Calculated properties

triclinic C<sub>8</sub>H<sub>17</sub>N<sub>5</sub>O<sub>2</sub> (P-1, No. 2) was studied in r²SCAN+rVV10, where its valence-band separation E<sub>v1</sub> − E<sub>v2</sub> equals 0.06 eV.

trigonal SnCs<sub>2</sub>F<sub>6</sub> (P-3m1, No. 164) was studied in r²SCAN+SOC, where its energy separation of the spin-split valence bands equals 0.00 meV, its k-linear spin-splitting coefficient of the valence band equals 0.00 eV Å, its spin splitting of the conduction band equals 0.00 meV and its SOC-induced spin-splitting parameter α (conduction band) equals 0.00 eV Å.

IrAsCl₂ (P3m1) was studied in r²SCAN+rVV10, where its minimum arsenic–chlorine bond distance d<sub>min</sub> equals 2.15 angstrom, its minimum iridium–arsenic bond distance d<sub>min</sub> equals 2.36 angstrom and its minimum iridium–chlorine bond distance d<sub>min</sub> equals 2.59 angstrom.

Within r²SCAN, cubic Nb<sub>3</sub>SrBa<sub>4</sub>O<sub>12</sub> (Im-3m, No. 229) is found to have a minimum niobium–oxygen bond distance d<sub>min</sub> of 1.90 angstrom, a minimum strontium–oxygen bond distance d<sub>min</sub> of 2.31 angstrom and a minimum barium–oxygen bond distance d<sub>min</sub> of 2.98 angstrom.

hexagonal Ni<sub>12</sub>Sc<sub>2</sub>P<sub>7</sub> (P-6, No. 174) was studied in r²SCAN, where its 450 nm reflectance equals 41 %, its 550 nm reflectance equals 47 %, its 633 nm reflectance equals 48 % and its 650 nm reflectance equals 48 %.

Within r²SCAN, orthorhombic AgMg<sub>2</sub>Ca (Cmcm, No. 63) is found to have a density of electronic states at ε<sub>F</sub> of 0.50 per eV per atom.

triclinic C<sub>18</sub>H<sub>8</sub>CuF<sub>4</sub>N<sub>2</sub>O<sub>4</sub> (P-1, No. 2) was studied in r²SCAN+rVV10 shifted to the HSE06 gap, where its photon energy at which the direct absorption coefficient reaches 1 μm⁻¹ equals 3.80 eV, its calculated absorption onset energy minus bandgap equals 0.09 eV, its photon energy at which the direct absorption coefficient reaches 10 μm⁻¹ equals 4.91 eV, its α<sub>direct</sub> at λ = 589 nm equals 0.00 per μm and its theoretical maximum power conversion efficiency of a 0.5 μm thick solar cell from direct absorption equals 0.2 %.

Within HSE06, rhombohedral TaKBr<sub>3</sub>Cl<sub>3</sub> (R3m, No. 160) is found to have a calculated electronic band gap of 2.91 eV.